Calculated properties

A neutral Zr vacancy (site 2 of 2) in Zr6GaAl (space group P-6m2) (24-atom cell, from the pure elements) was studied in PBEsol, where its defect formation enthalpy ΔHf equals 1.95 eV.
Within PBEsol, monoclinic NiMo3Al2B4 (space group Cm) is found to have a DOS within ~0.4 eV of EF of 0.514 states/eV per atom and an energy relative to the composition-weighted average of Ni2AlB2 and Mo2AlB2 in their Cmmm forms of 72.36 meV atom⁻¹.
Within PET-MAD-S 1.6 (machine-learned potential), triclinic RaI4 (space group P-1) is found to have a mean atomic volume of 44.5 Å³/atom.
The (001) surface of Sc5CN4 (space group I4/m) (4.5 Å film) was studied in r2SCAN, where its mean nearest-neighbour (NN) spacing equals 2.159 Å, its film thickness (nucleus to nucleus) equals 2.297 Å and its minimum interatomic distance equals 2.142 Å.
tetragonal Ti2Ru3Ga (space group P4/mmm) was studied in PET-OMat-S (machine-learned potential), where its mean atomic volume equals 14.4 Å³/atom.
A neutral Si vacancy (site 3 of 9) in Sn2GeSi9 (space group P3m1) (48-atom cell, from the pure elements) was studied in LAK (remark: doubtful: it includes the strain energy of another functional's geometry), where its defect formation enthalpy ΔHf equals 2.27 eV.
Within PBEsol, the hexagonal CaNi2Ga (10-10) surface (space group P6_3/mmc) (10.6 Å film) (remark: doubtful) is found to have a DOS within ~0.2 eV of EF of 0.787 states/eV per atom.
Within r2SCAN+D3(BJ), substitutional tellurium on the selenium site (Te_{Se}) (site 8 of 8) in monoclinic TaW2MoSe8 (space group Cm) (6.25% Te) is found to have an a-axis length of 26.77 Å, a lattice parameter b of 3.352 Å, a c of 5.809 Å, a ⟨d⟩ from the doped site to its 3 NNs of 2.728 Å and a ΔV_atom/V_atom of 1.728 %.
V4NiGa (space group Cmmm) was studied in WC, where its DOS within ~0.2 eV of EF equals 0.731 states/eV per atom.
Within HSE06, the orthorhombic ZnInNO (100) surface (space group Pca2_1) (14.7 Å film) is found to have a computed band-gap energy of 1.38 eV.
Within r2SCAN+D3(BJ), monoclinic HfZr4SSe9 (space group Cm) is found to have a heat of formation of -1.61 eV per atom.
Within r2SCAN, a neutral tellurium-site vacancy (V_{Te}) in monoclinic Y4C2Te (space group P2_1/m) (28-atom cell) is found to have an average outward relaxation of the first-neighbor shell around the defect of -0.046 Å and a maximum host-atom displacement Δr_max of 0.138 Å.